First-principles data

With hybrid DFT (HSE06), we obtain for a La3NiSn(10-10) slab (No. 194) (thickness t = 12.8 Å) a N(E) within ~0.2 eV of EF of 0.786 states/eV per atom. With r2SCAN+SOC, we obtain for the (010) surface of Sr3Mg2Au3Sn (Amm2) (6.7 Å film) a N(E) within ~0.2 eV of EF of 0.557 states/eV per atom. Calculations on the (100) surface of ScZr2Ni2 (P4/mbm) (14.5 Å film) with r2SCAN+rVV10 yield a N(E) within ~0.2 eV of EF of 0.898 states/eV per atom. Calculations on an In6Ga2Bi(110) slab (No. 12) (thickness t = 8.5 Å) with hybrid DFT (HSE06) yield a N(E) within ~0.2 eV of EF of 0.341 states/eV per atom. With DFT (PBEsol), we obtain for Sc4Pd2NiZn (R-3m) a N(E) within ~0.2 eV of EF of 0.765 states/eV per atom, a G_VRH of 34.70 GPa, a Young's modulus (Voigt–Reuss–Hill average) of 94.32 GPa, an elastic constant C11 of 165.5 GPa, an elastic constant C12 of 89.59 GPa and an elastic constant C13 of 79.75 GPa. With DFT (LDA), we obtain for a Ni3Ge2(0001) slab (No. 166) (thickness t = 18.3 Å) a N(E) within ~0.2 eV of EF of 0.594 states/eV per atom. Calculations on a Sc3ZnAl2(101) slab (No. 123) (thickness t = 12.5 Å) with DFT (PBEsol) yield a N(E) within ~0.2 eV of EF of 0.856 states/eV per atom. With hybrid DFT (HSE06), we obtain for a LaRu2Ge2(100) slab (No. 139) (thickness t = 8.5 Å) a N(E) within ~0.2 eV of EF of 0.654 states/eV per atom. Calculations on AgAl (No. 123) with DFT (PBEsol) yield a N(E) within ~0.2 eV of EF of 0.347 states/eV per atom. With optB86b-vdW, we obtain for a MgAu2Sn(110) slab (No. 225) (thickness t = 9.5 Å) a N(E) within ~0.2 eV of EF of 0.343 states/eV per atom. With DFT (PBEsol), we obtain for an In3Se2S2(001) slab (No. 12) (thickness t = 6.6 Å) a N(E) within ~0.2 eV of EF of 0.298 states/eV per atom. With TM, we obtain for the (110) surface of NbRh2Al (P4/mmm) (8.1 Å film) a N(E) within ~0.2 eV of EF of 0.832 states/eV per atom. With DFT (PBEsol), we obtain for a BaMgSnAs2(100) slab (No. 36) (thickness t = 6.8 Å) a N(E) within ~0.2 eV of EF of 0.287 states/eV per atom. Calculations on a NbFeGe(001) slab (No. 62) (thickness t = 10.5 Å) with hybrid DFT (HSE06) yield a N(E) within ~0.2 eV of EF of 0.374 states/eV per atom, an electron spin polarization in an energy window around EF of -5.58 % and a largest atomic spin magnetic moment of 3.096 μ_B. With DFT (PBEsol), we obtain for a Sc4FeZn3(110) slab (No. 123) (thickness t = 4.5 Å) a N(E) within ~0.2 eV of EF of 1.099 states/eV per atom. Calculations on an Ag4CuZn5(110) slab (No. 123) (thickness t = 8.4 Å) with DFT (PBEsol) (remark: doubtful) yield a N(E) within ~0.2 eV of EF of 0.220 states/eV per atom. With r2SCAN+D3(BJ), we obtain for a CaZn2AlSi(010) slab (No. 44) (thickness t = 12.3 Å) (remark: doubtful) a N(E) within ~0.2 eV of EF of 0.293 states/eV per atom. With r2SCAN+rVV10, we obtain for a MoPt3Pd3(0001) slab (No. 176) (thickness t = 9.0 Å) a N(E) within ~0.2 eV of EF of 0.832 states/eV per atom. With hybrid DFT (HSE06), we obtain for a (001) surface slab of Y2Pt6Al (ca. 12 Å thick, in the ordered crystal's own setting, outermost Pt sites occupied by Cu) a N(E) within ~0.2 eV of EF of 0.333 states/eV per atom. With DFT (LDA), we obtain for a BaPdZn2(001) slab (No. 63) (thickness t = 11.3 Å) a N(E) within ~0.2 eV of EF of 0.484 states/eV per atom. Calculations on a (001) film of TiCoGa2 (about 9 Å thick (on the ordered crystal's own axes), with Si for the outermost Ga) with DFT (LDA) yield a N(E) within ~0.2 eV of EF of 0.762 states/eV per atom. Calculations on a (100) surface slab of Fe3Ir (thickness ≈ 8 Å, indexed as {0001} in the underlying hexagonal cell, Co substituted for the outermost Fe) with HISS yield a N(E) within ~0.2 eV of EF of 0.246 states/eV per atom, an electron spin polarization in an energy window around EF of -17.37 % and a largest atomic spin magnetic moment of 3.297 μ_B. Calculations on a TaW3(010) slab (No. 71) (thickness t = 6.7 Å) with hybrid DFT (HSE06) (remark: doubtful) yield a N(E) within ~0.2 eV of EF of 0.726 states/eV per atom. Calculations on a (110) film of ZrAg4 (about 14 Å thick ({210} on the underlying cubic axes), with Au for the outermost Ag) with DFT (r2SCAN) yield a N(E) within ~0.2 eV of EF of 0.389 states/eV per atom. Calculations on WMo2AlN4 (No. 156) with TM yield a N(E) within ~0.2 eV of EF of 0.606 states/eV per atom. Calculations on MoReS2Se2 (No. 6) with DFT (LDA) yield a N(E) within ~0.2 eV of EF of 0.495 states/eV per atom. Calculations on a TaPd3(100) slab (No. 59) (thickness t = 11.3 Å) with DFT (r2SCAN) yield a N(E) within ~0.2 eV of EF of 0.503 states/eV per atom. Calculations on a (11-20) film of RuAgCu2 (about 8 Å thick, with Mg for the outermost Ag) with DFT (PBEsol) yield a N(E) within ~0.2 eV of EF of 0.780 states/eV per atom, an electron spin polarization in an energy window around EF of 1.93 % and a largest atomic spin magnetic moment of 0.352 μ_B. With DFT (r2SCAN), we obtain for TiPtNiZn (No. 119) (remark: doubtful: the average over energy may be far from the value at the Fermi level itself, and can even change the other way) a N(E) within ~0.2 eV of EF of 0.432 states/eV per atom. Calculations on a TiNi5Cu2(100) slab (No. 139) (thickness t = 7.2 Å) with hybrid DFT (HSE06) yield a N(E) within ~0.2 eV of EF of 0.260 states/eV per atom. With BEEF-vdW, we obtain for a (001) surface slab of LaZn2In (ca. 8 Å thick, in the ordered crystal's own setting, outermost In sites occupied by Sn) a N(E) within ~0.2 eV of EF of 0.352 states/eV per atom. With DFT (LDA), we obtain for a (100)-oriented surface of YNi2B2C (yttrium nickel borocarbide) (No. 139) (thickness t = 3.5 Å) a N(E) within ~0.2 eV of EF of 0.563 states/eV per atom.